Simulation summary

The (112̄0) surface plane of LuScO₃ (P6₃/mmc, No. 194) (7.0 Å film) was studied in DFT (r2SCAN), where its surface formation energy equals 1.45 J/m^2. Within HISS, the (11-20) surface of Na2TiTeO6 (R-3) (8.1 Å film) is found to have a theoretical energy band gap of 4.43 eV. Within DFT (PBEsol), KIrSe₂ (R3̄m, No. 166) is found to have a lowest q = 0 optical phonon frequency ν_opt (minus sign if imaginary) of 100.1 1/cm. Within HSEsol, the (010) surface plane of CsRb₂LaF₆ (C2/m, No. 12) (7.0 Å film) is found to have a CBM depth below vacuum of 0.97 eV.